Calculated properties

formula & symmetry & case & theory & result \\
\hline
monoclinic HfO₂ & #14 & S–W defect pair (S_O–W_Hf), charge -1, spin 3/2, on the O site with 3 Hf at a mean 2.08 Å, about C1 symmetry, nucleus: Hf with 7 O at 2.05 to 2.31 Å, 3.13 Å from the atom with the most spin & HSE06 & integrated spin magnetization in the atom's Voronoi volume 0.006 electrons; local s-channel spin population (PAW-sphere projection) 0.001 electrons; atomic d spin population ρd (PAW sphere) 0.004 electrons \\
4H-SiC & P63mc & Cl on C's site next to N on C's site, 4H polytype, charge -1, spin 1/2, on the hexagonal site of C and the hexagonal site of C, about C1 symmetry, nucleus: C with 4 Si at 1.83 to 1.89 Å, 1.83 Å from the atom with the most spin & PBEsol on HSE06 geometries & integrated spin magnetization in the atom's Voronoi volume 0.031 electrons \\